{"formula": "2nd intermediate of Zr-O scission in ZrO₂ wet etching (etchant HF, water solvent, cluster model Zr(OH)₃-OZr(OH)₃)", "case": "6 further explicit waters, etchant at 1 mol/L, a path on which the metal first binds the new group; at this point: with the bond whole and a new group other than water on the metal", "xc": "B3LYP-D4/C-PCM", "Zr–O distance to the leaving group [angstrom]": 2.154, "Zr–F distance to the incoming group [angstrom]": 2.017, "∠(new ligand–central atom–leaving group) [°]": 163}